Computed values

Sn4As3P in Pm-3m by PET-OMat-S (machine-learned potential) -> aggregate compressional wave velocity V_P 4.324 km/s, polycrystalline shear wave velocity 2.472 km/s, θ_D^el 284.3 K
WMoIr2Co4 in Amm2 by r²SCAN -> aggregate compressional wave velocity V_P 5.681 km/s, polycrystalline shear wave velocity 3.176 km/s, θ_D^el 451.5 K
TaTiW2 in Fm-3m by PET-MAD-S 1.6 (machine-learned potential) -> aggregate compressional wave velocity V_P 4.147 km/s, polycrystalline shear wave velocity 1.751 km/s, θ_D^el 231.5 K
SrCo3O4 in Cmmm by GGA-PBEsol -> aggregate compressional wave velocity V_P 5.171 km/s, polycrystalline shear wave velocity 2.664 km/s, θ_D^el 381.3 K
MoCo5 in Cmmm by r²SCAN -> aggregate compressional wave velocity V_P 6.021 km/s, polycrystalline shear wave velocity 3.281 km/s, θ_D^el 484.9 K
YRu in P63/mmc by GGA-PBEsol -> aggregate compressional wave velocity V_P 4.791 km/s, polycrystalline shear wave velocity 2.397 km/s, θ_D^el 284.3 K
half-Heusler ScNiSb in F-43m by AM05+U -> aggregate compressional wave velocity V_P 5.453 km/s, polycrystalline shear wave velocity 3.164 km/s, θ_D^el 400.2 K
CMn2 in P-3m1 by GGA-PBEsol -> aggregate compressional wave velocity V_P 6.677 km/s, polycrystalline shear wave velocity 3.572 km/s, θ_D^el 561.3 K